DFT results

## amorphous HfO₂ with 6.7 OH groups/nm², surface O atom (bonded to H and Hf, and to Zn of the adsorbate; donating an H bond to O; 0.1 Å below the adsorbate-free surface's top heavy atom) beside the adsorbed product of the step O-H* + ZnEt2 → O-ZnEt* + C2H6, coverage = 0.84/nm2
r2SCAN on r2SCAN+rVV10 geometries results
remark: one small patch, and a learned potential made the glass; the product may have lower forms
Bader charge of O (ground state): -1.31 e
Bader charge of O (with the core hole, counting its charge): -0.84 e